Computed values

1. BaGa$_2$H$_2$ (space group P-3m1): r²SCAN Ga–H nearest-neighbor distance 1.67 Å, Ba–H nearest-neighbor distance 2.69 Å
2. Cs$_2$MnV$_2$O$_6$Cl$_2$ (space group Cmm2): r2SCAN+U V–O nearest-neighbor distance 1.62 Å, Mn–O nearest-neighbor distance 2.03 Å, Mn–Cl nearest-neighbor distance 2.44 Å, Cs–O nearest-neighbor distance 3.27 Å
3. TbFeC$_2$ (space group Amm2): r²SCAN distance between nearest carbon atoms 1.41 Å, Fe–C nearest-neighbor distance 1.92 Å, Tb–C nearest-neighbor distance 2.61 Å
4. Ba$_3$CrO$_6$ (space group Cmc2$_1$): r²SCAN Cr–O nearest-neighbor distance 1.64 Å, Ba–O nearest-neighbor distance 2.40 Å
5. Ca$_3$IrN$_3$ (space group Cmcm): r²SCAN Ir–N nearest-neighbor distance 1.91 Å, Ca–N nearest-neighbor distance 2.35 Å
6. GeSe (space group R-3m): r2SCAN+rVV10 Ge–Se nearest-neighbor distance 2.55 Å
7. CsFe3(SeO3)2F6 (space group P-3m1): r2SCAN+U Se–O nearest-neighbor distance 1.71 Å, Fe–F nearest-neighbor distance 1.94 Å, Fe–O nearest-neighbor distance 1.96 Å, Cs–O nearest-neighbor distance 3.34 Å
8. Pb2ZrTiO6 (space group P4mm): r²SCAN Ti–O nearest-neighbor distance 1.74 Å, Zr–O nearest-neighbor distance 1.97 Å, Pb–O nearest-neighbor distance 2.51 Å
9. Sr2ZnS3 (space group Pnma): r²SCAN Zn–S nearest-neighbor distance 2.32 Å, Sr–S nearest-neighbor distance 2.94 Å
10. BaB$_2$Se$_4$ (space group Cc): r2SCAN+rVV10 B–Se nearest-neighbor distance 1.92 Å, Ba–Se nearest-neighbor distance 3.35 Å
11. FePtSbO$_6$ (space group P-31c): r2SCAN+U Sb–O nearest-neighbor distance 1.99 Å, Pt–O nearest-neighbor distance 2.01 Å, Fe–O nearest-neighbor distance 2.06 Å
12. CuCrP2Se6 (space group C2): r2SCAN+rVV10 distance between nearest phosphorus atoms 2.20 Å, P–Se nearest-neighbor distance 2.20 Å, Cr–Se nearest-neighbor distance 2.56 Å, Cu–Se nearest-neighbor distance 2.61 Å
13. SbS$_2$ (space group C2/m): r2SCAN+rVV10 distance between nearest sulfur atoms 2.07 Å, Sb–S nearest-neighbor distance 2.46 Å
14. Sc$_5$CCl$_8$ (space group C2/m): r²SCAN Sc–C nearest-neighbor distance 2.22 Å, Sc–Cl nearest-neighbor distance 2.54 Å
15. BaZn$_3$ScGaO$_7$ (space group P6$_3$mc): r²SCAN Ga–O nearest-neighbor distance 1.85 Å, Zn–O nearest-neighbor distance 1.92 Å, Sc–O nearest-neighbor distance 2.07 Å, Ba–O nearest-neighbor distance 2.98 Å
16. yttrium sesquitelluride (space group Fddd): r2SCAN+rVV10 Y–Te nearest-neighbor distance 3.06 Å